Simulation summary

## am-InGaZnO4, Ga atom (bonded to 4 O at 1.84 to 1.87 Å) (the highest in coupling of 3 such), defect-free, quenched sample 8
r2SCAN results
remark: such values missed their lab check; a learned potential made the glass
quadrupole interaction constant C_Q of the ⁷¹Ga nucleus: 11.1 MHz
EFG asymmetry parameter η: 0.83